First-principles data

HSE06 hybrid DFT predicts that BaSiO3 (P2_12_12_1, #19) has a calculated band gap of 6.5 eV. r2SCAN meta-GGA predicts that Na2NiGa6Al20O41 (C2/m, #12) has a calculated band gap of 2.8 eV. DD-r2SCANH with spin-orbit coupling predicts that Sr3Al2O3(BO3)2 (P-3m1, #164) has a calculated band gap of 6.5 eV. r2SCAN meta-GGA predicts that lanthanum gadolinium tungsten oxide (La3GdW6O24) (P1, #1) has a calculated band gap of 4.0 eV. HSE06 hybrid DFT gives strontium copper oxide (SrCu2O4) (Pbcm, #57) a calculated band gap of 2.2 eV. DD-r2SCANH with spin-orbit coupling gives indium niobium molybdenum oxide (InNbMoO7) (P2_1/m, #11) a calculated band gap of 4.3 eV. r2SCANh gives barium palladium selenide (BaPdSe2) (Cmcm, #63) a calculated band gap of 1.0 eV. SCAN gives BaAcSiO3N (Pnma, #62) a calculated band gap of 3.5 eV.